At the r2SCAN+rVV10 level, C18H10CuN4O4 (P-1, No. 2) shows a Pugh's ductility index (B/G) of 2.51, a longitudinal acoustic velocity of 4.16 km s⁻¹, a speed of sound (transverse waves) of 2.12 km s⁻¹, a Debye-averaged speed of sound of 2.38 km s⁻¹, a T_Debye of 330 K and a minimum phonon thermal conductivity of 1.0 W/mK.

At the r2SCAN+rVV10 level, LiBa2GaS4 (P21/m) shows a Pugh's ductility index (B/G) of 2.00, a longitudinal acoustic velocity of 4.43 km s⁻¹, a speed of sound (transverse waves) of 2.43 km s⁻¹, a Debye-averaged speed of sound of 2.70 km s⁻¹, a T_Debye of 276 K and a minimum phonon thermal conductivity of 0.61 W/mK.

At the r2SCAN+U level, FeTe2O5 (Pna21, No. 33) shows a Pugh's ductility index (B/G) of 2.15, a longitudinal acoustic velocity of 4.38 km s⁻¹, a speed of sound (transverse waves) of 2.35 km s⁻¹, a Debye-averaged speed of sound of 2.62 km s⁻¹, a T_Debye of 316 K and a minimum phonon thermal conductivity of 0.83 W/mK.

At the r2SCAN+U+rVV10 level, Cr2MoO8 (Cmm2, No. 35) shows a Pugh's ductility index (B/G) of 2.01, a longitudinal acoustic velocity of 5.65 km s⁻¹, a speed of sound (transverse waves) of 3.09 km s⁻¹, a Debye-averaged speed of sound of 3.45 km s⁻¹, a T_Debye of 436 K and a minimum phonon thermal conductivity of 1.2 W/mK.

At the r2SCAN level, Ta2Fe3Sn (P63/mmc, No. 194) (remark: metallic, and in good metals electrons carry most of the heat) shows a Pugh's ductility index (B/G) of 2.25, a longitudinal acoustic velocity of 4.72 km s⁻¹, a speed of sound (transverse waves) of 2.49 km s⁻¹, a Debye-averaged speed of sound of 2.79 km s⁻¹, a T_Debye of 337 K and a minimum phonon thermal conductivity of 0.89 W/mK.

At the r2SCAN+U+rVV10 level, Al2TiCl8 (P21/c, No. 14) shows a Pugh's ductility index (B/G) of 1.76, a longitudinal acoustic velocity of 3.03 km s⁻¹, a speed of sound (transverse waves) of 1.72 km s⁻¹, a Debye-averaged speed of sound of 1.92 km s⁻¹, a T_Debye of 193 K and a minimum phonon thermal conductivity of 0.41 W/mK.

According to r2SCAN, Rh3Ir2Zn (P4/mmm, No. 123) (remark: metallic, and in good metals electrons carry most of the heat) has a Pugh's ductility index (B/G) of 1.86, a longitudinal acoustic velocity of 5.49 km s⁻¹, a speed of sound (transverse waves) of 3.07 km s⁻¹, a Debye-averaged speed of sound of 3.42 km s⁻¹, a T_Debye of 424 K and a minimum phonon thermal conductivity of 1.1 W/mK.

At the r2SCAN level, FeAu (P4/mmm) (remark: metallic, and in good metals electrons carry most of the heat) shows a Pugh's ductility index (B/G) of 3.20, a longitudinal acoustic velocity of 4.02 km s⁻¹, a speed of sound (transverse waves) of 1.89 km s⁻¹, a Debye-averaged speed of sound of 2.12 km s⁻¹, a T_Debye of 256 K and a minimum phonon thermal conductivity of 0.71 W/mK.

At the r2SCAN level, HfPd2Au4 (C2/m, No. 12) (remark: metallic, and in good metals electrons carry most of the heat) shows a Pugh's ductility index (B/G) of 3.41, a longitudinal acoustic velocity of 3.75 km s⁻¹, a speed of sound (transverse waves) of 1.72 km s⁻¹, a Debye-averaged speed of sound of 1.94 km s⁻¹, a T_Debye of 225 K and a minimum phonon thermal conductivity of 0.61 W/mK.

At the r2SCAN level, La2MoC2 (P42/mnm, No. 136) (remark: metallic, and in good metals electrons carry most of the heat) shows a Pugh's ductility index (B/G) of 1.93, a longitudinal acoustic velocity of 5.15 km s⁻¹, a speed of sound (transverse waves) of 2.85 km s⁻¹, a Debye-averaged speed of sound of 3.18 km s⁻¹, a T_Debye of 359 K and a minimum phonon thermal conductivity of 0.87 W/mK.

At the r2SCAN level, Ca4Al6CrO16 (I-4) shows a Pugh's ductility index (B/G) of 2.41, a longitudinal acoustic velocity of 6.83 km s⁻¹, a speed of sound (transverse waves) of 3.53 km s⁻¹, a Debye-averaged speed of sound of 3.95 km s⁻¹, a T_Debye of 479 K and a minimum phonon thermal conductivity of 1.3 W/mK.

At the r2SCAN level, NaNpO2(CO3) (Pmn21, No. 31) shows a Pugh's ductility index (B/G) of 1.89, a longitudinal acoustic velocity of 3.74 km s⁻¹, a speed of sound (transverse waves) of 2.08 km s⁻¹, a Debye-averaged speed of sound of 2.32 km s⁻¹, a T_Debye of 285 K and a minimum phonon thermal conductivity of 0.75 W/mK.